Calculated properties

Q: What does DFT-LDA give for substitutional lead on the antimony site (PbSb) in Ca1 Fe4 Sb12 in Im-3, no. 204 (on 1 of 24 sublattice sites)?
A: The density of states within about 0.4 eV of the Fermi energy is 0.796 states/eV per atom, the spin polarization near the Fermi level is -31.62 %, the net spin magnetic moment per cell is 4.091 μ_B and the largest local magnetic moment (spin contribution) is 0.576 μ_B.

Q: What does PBEsol+DMFT give for L21 TiCu2Al?
A: The largest paramagnetic-state d-shell local moment at long times is 0.106 μ_B and the largest instantaneous d-shell magnetic moment is 1.660 μ_B.

Task: estimate the BLYP result for Sb substituting for Al in Co2AlSi2 in P-3m1 (1 in 6).
Answer: density of states within about 0.4 eV of the Fermi energy 0.280 states/eV per atom

Q: What does r2SCAN meta-GGA give for a neutral H vacancy in Cs2PdH2 in Pnnm (30-atom cell)?
A: The average displacement of first-nearest-neighbor atoms away from the defect site is -0.107 angstrom and the maximum displacement of a host atom from its unrelaxed position is 0.143 angstrom.

Q: What does AM05 give for a neutral arsenic vacancy (VAs) (site 2 of 4) in As4 Ga2 In5 P3 in Cm, no. 8 (cell size N_atoms = 42) (remark: doubtful: the moment doesn't fit the electron count, so bands are partly filled on this k-mesh)?
A: The net spin magnetic moment per cell is 0.556 μ_B and the largest local magnetic moment (spin contribution) is 0.108 μ_B.

Q: What does SOGGA give for substitutional iodine on the tellurium site (ITe) in Ru1 Te2 Zr6 in P31m, no. 157 (on 1 of 6 sublattice sites) (remark: doubtful: it includes the strain energy of another functional's geometry)?
A: The substitution energy E_sub is 1.3 eV.

Q: What does r2SCAN meta-GGA give for substitutional nickel on the copper site (NiCu) in stannite CZGS (on 1 of 10 sublattice sites)?
A: The lattice parameter along the a axis is 5.270 angstrom, the unit-cell edge length c is 10.64 angstrom and the change in cell volume per atom is -0.230 %.

Task: estimate the PBEsol+DMFT result for substitutional platinum on the nickel site (PtNi) in Ni2 Sc1 Ti1 in P4/mmm, no. 123 (with 25% platinum).
Answer: largest paramagnetic-state d-shell local moment at long times 0.140 μ_B and largest instantaneous d-shell magnetic moment 1.620 μ_B

Q: What does DFT (PBEsol) give for the (110) surface plane of Al1 Ir1 Rh1 Zn1 in F-43m, no. 216 (d_slab = 4.2 Å)?
A: The work function is 4.9 eV.

Task: estimate the rVV10 result for a sheet of InGeTe3 in R-3 (1 layer).
Answer: cleavage energy Ecl 0.4 J/m^2

Q: What does HISS give for substitutional gadolinium on the molybdenum site (GdMo) in scheelite-type barium molybdate (on 1 of 4 sublattice sites)?
A: The theoretical gap between the highest occupied and lowest unoccupied levels is 2.627 eV, the net spin magnetic moment per cell is 4 μ_B and the largest local magnetic moment (spin contribution) is 6.765 μ_B.

Q: What does PET-MAD-S 1.6 (machine-learned potential) give for a neutral arsenic vacancy (VAs) in Al2 As2 Ga1 Sb1 in Imm2, no. 44 (30-atom host supercell, chemical potentials taken from the elemental phases)?
A: The formation energy E_f is 4.0 eV.

Q: What does WC give for substitutional carbon on the nitrogen site (CN) in Al2 N1 P1 in P-4m2, no. 115 (on 1 of 8 sublattice sites)?
A: The density of states within about 0.4 eV of the Fermi energy is 0.202 states/eV per atom.

Q: What does r2SCAN meta-GGA give for the (100) surface plane of ordered Ta0.75Nb0.25P in Imm2, no. 44 (d_slab = 8.2 Å)?
A: The γ_surf is 2.6 J/m^2.

Task: estimate the MS2 result for Al5 Co4 Cu1 in P4/mmm, no. 123.
Answer: density of states within about 0.4 eV of the Fermi energy 0.366 states/eV per atom

Q: What does TPSS give for the (110) surface plane of pyrite-type GeN2 (d_slab = 8.3 Å)?
A: The work function is 5.0 eV.

Q: What does r2SCAN meta-GGA give for Fe2 Li1 N3 Sr2 in C2/c, no. 15?
A: The theoretical largest energy gap near the Fermi level is 0.682 eV and the theoretical gap between the highest occupied and lowest unoccupied levels is 0.682 eV.

Task: estimate the DFT (PBEsol) result for a neutral lanthanum vacancy (VLa) in Cu1 Ir3 La2 P4 in P-4m2, no. 115 (cell size N_atoms = 30).
Answer: average displacement of first-nearest-neighbor atoms away from the defect site -0.030 angstrom and maximum displacement of a host atom from its unrelaxed position 0.146 angstrom

Task: estimate the MN12-SX result for Pb1 Rb2 S4 Th1 in P2/m, no. 10.
Answer: theoretical largest energy gap near the Fermi level 2.490 eV and theoretical gap between the highest occupied and lowest unoccupied levels 2.490 eV

Task: estimate the DFT (PBEsol) result for C1 Ho2 N2 O2 in P-3m1, no. 164.
Answer: largest local magnetic moment (spin contribution) 3.845 μ_B

Task: estimate the WC result for the (110) surface plane of Ni2 W1 in Immm, no. 71 (d_slab = 4.2 Å) (remark: doubtful: it includes the strain energy of another functional's geometry).
Answer: γ_surf 2.8 J/m^2

Q: What does HSE06+D3(BJ) give for a neutral gallium vacancy (VGa) (site 4 of 7) in Al1 Ga7 S2 Se6 in P3m1, no. 156 (cell size N_atoms = 48)?
A: The theoretical largest energy gap near the Fermi level is 0.775 eV and the theoretical gap between the highest occupied and lowest unoccupied levels is 0.000 eV.

Task: estimate the BEEF-vdW result for substitutional zinc on the germanium site (ZnGe) in L12 Ni3Ge in Pm-3m, no. 221 (on 1 of 8 sublattice sites).
Answer: substitution energy E_sub 0.7 eV

Q: What does r2SCAN meta-GGA give for the (110) surface plane of ordered Hf0.75Zr0.25C in P4/mmm, no. 123 (d_slab = 9.2 Å)?
A: The density of states within about 0.2 eV of the Fermi energy is 0.136 states/eV per atom.